{"compound": "chalcopyrite CdGeP2", "system": "face: (1 1 0)", "method": "a search for surface states (r²SCAN)", "computed gap at the face [eV]": 0.94}